{"compound": "amorphous InGaZnO4 of low density (5.53 g/cm³)", "system": "O atom (bonded to 2 In and 2 Zn at 2.04 to 2.22 Å), defect-free, quenched sample 2", "method": "LAK on r2SCAN geometries", "remark": "such values missed their lab check; a learned potential made the glass; the sign means little, as η is near 1", "¹⁷O C_Q [MHz]": 2.65}